Calculated properties

DFT-HSE06 run on cubic La6Pd13Zn4 (Im-3m), In substituting for Pd (6-fold site), site fraction 1/26 (remark: doubtful: it includes the strain energy of another functional's geometry) finished: substitution energy = 1.8 eV
N12 run on tetragonal Ni4Cu3Al (I4/mmm), (100) face, 7.2 Å thick (remark: doubtful: it includes the strain energy of another functional's geometry) finished: specific surface energy = 2.0 J m-2